Within r²SCAN, the Σ11 (113)[1-10] symmetric tilt grain boundary in CsCl-type RuAl is found to have a radius of the largest sphere that contains no nucleus of 2.13 angstrom. Within scalar-relativistic r²SCAN, an isolated pair of neutral H and Pb atoms (lowest electronic state found) is found to have a ΔE from the lowest to the next-lowest electronic configuration found at R = 0.9 Å of 0.09 eV, a ΔE from the lowest to the next-lowest electronic configuration found at R = 1 Å of 0.50 eV and a ΔE from the lowest to the next-lowest electronic configuration found at R = 1.1 Å of 0.88 eV. Within optB88-vdW//rev-vdW-DF2, C₂H₅* → CH₃* + CH₂* on the N-terminated ε-TaN(101̄1) surface (remark: not checked against measurements) is found to have a ΔE_r (each adsorbed species calculated separately) of -0.47 eV. the isolated neutral Si–Tc diatomic system (lowest-energy electronic solution found, vs. two non-interacting atoms) was studied in scalar-relativistic Hartree-Fock (remark: not checked against measurements), where its interaction potential at an internuclear distance of 1.8 Å equals 2.383 eV and its interaction potential at an internuclear distance of 2 Å equals 0.212 eV. Within LAK + Boltzmann transport with a constant mean free path, ThCr2Si2-type BaRu₂As₂ (I4/mmm) (cell and coordinates from the r²SCAN meta-GGA) (remark: the same calculation in r2SCAN missed its lab check) is found to have a normal Hall coefficient at 295 K (low field along a, negative for n-type conduction) of 5.83 ×10⁻¹⁰ m³/C, a R_H (ordinary, B → 0, B ∥ c, T = 295 K, negative if electron-like) of -3.04 ×10⁻¹⁰ m³/C and an orientation-averaged normal Hall coefficient at 295 K (low field, negative for n-type conduction) of 2.87 ×10⁻¹⁰ m³/C. Within r²SCAN, a Zn atom (bonded to 5 O; 3.22 Å from the defect) at interstitial H (charge -1; as a hydroxyl; nearest metals Ga at 2.3 Å, Ga at 2.4 Å, Ga at 2.7 Å, Zn at 2.7 Å and Zn at 2.7 Å) in amorphous InGaZnO₄ (remark: not checked against measurements; a learned potential made the glass; the structure isn't a minimum in HSE06; it may ionize in a larger cell; metals trap two of the electrons, and in HSE06 such forms are almost never as stable as charge +1; includes a lasting rearrangement of the glass; without the cell's charged background, about 0.2 eV higher per unit of positive charge; with the core hole its sign may differ) is found to have an initial-state Zn 1s core-level binding energy shift relative to the Zn average in the defect-free film of 0.56 eV and a ΔE_B(Zn 1s, initial state) with respect to the same site in the defect-free cell of 0.47 eV. A pair made of gallium on a lattice site and gallium on a lattice site in Si (charge -1, spin 1/2, about D3d symmetry, nucleus: Si with 4 Si at 2.35 to 2.36 Å, 5.87 Å from the atom with the most spin, mean of 6 alike) was studied in DD-PBE0 on HSE06 geometries (remark: the isotropic part lacks core polarization), where its isotropic hyperfine interaction with the ²⁹Si nucleus equals -7.32 MHz and its ²⁹Si anisotropic hyperfine parameter b (with A∥ = a + 2b) equals -1.62 MHz. Within HSE06, interstitial H next to interstitial O in zinc-blende SiGe (F-43m) (an ordered alloy, in its lowest form at each charge) (remark: not checked against measurements) is found to have a lowest of the three principal elastic dipole components, charge -1, Fermi level pinned to the VBM (positive = lattice dilation) of 1.2 eV, an intermediate principal component of the defect elastic dipole in charge state -1, Fermi energy at the valence-band maximum, positive for a defect that expands the host of 2.4 eV and a largest principal elastic dipole component, q = -1, Fermi level referenced to and set at the VBM (positive sign for lattice dilation) of 14.8 eV. Within r²SCAN+rVV10, TiO₂ in the rutile structure with Hf occupying 3 of the Ti sites in 8 formula units (a single stress-free quasirandom cell of Imm2 symmetry, ideal rutile axes ordered so that a ≤ b) (remark: this method missed its lab check; the cell is polar, so this may be a frozen ferroelectric's response; undoped rutile TiO2 comes out much too soft) is found to have an ω_soft (E ∥ a) of 169 cm-1, a frequency of the soft mode polarized along b of 169 cm-1, a soft-mode frequency along the c axis of 98 cm-1, a fractional soft-mode contribution to ε_ion along a of 0.54, a fraction of the b-axis ionic permittivity due to the soft mode of 0.54 and a c-axis soft-mode contribution normalized to the c-axis ionic dielectric constant of 0.17. interstitial oxygen in amorphous indium gallium zinc oxide (In:Ga:Zn = 2:1:1) (at a site where it rests at charge 0 as a peroxide ion, with O bonded to Ga at 1.87 Å, In at 2.22 Å, and O bonded to Zn at 2.12 Å, In at 2.13 Å, In at 2.50 Å) was studied in HISS (remark: a learned potential made the glass; not checked against measurements, and a related check on crystals missed; a single hole may be bound too weakly; one site in one model; includes a lasting rearrangement of the glass), where its trap depth E_c − E_t (0/-1) equals 1.15 eV, its trap depth E_c − E_t (-1/-2) equals 1.80 eV, its trap level E_t − E_v (0/-1) equals 2.23 eV and its trap level E_t − E_v (-1/-2) equals 1.58 eV. The reaction Hf(MeCp)2Me(OMe) → C14H19HfO* + H* (by C-H scission; Hf(MeCp)2Me(OMe) = methoxo(methyl)bis(methylcyclopentadienyl)hafnium) on clean W(110) (supercell area of 1.13 nm²) was studied in r²SCAN+rVV10 (remark: crowded by its periodic images), where its Bader charge of the reacting C atom at the transition state equals -0.41 e and its Bader charge of the reacting H atom at the transition state equals -0.13 e. Within HSE06+rVV10 on r²SCAN+rVV10 geometries, one Nb atom on free-standing monolayer 1H-MoS2 with two S vacancies, one in each face and as close as they can be (remark: not checked against measurements) is found to have an activation energy for penetration of the sheet from the site where it lands of 3.41 eV.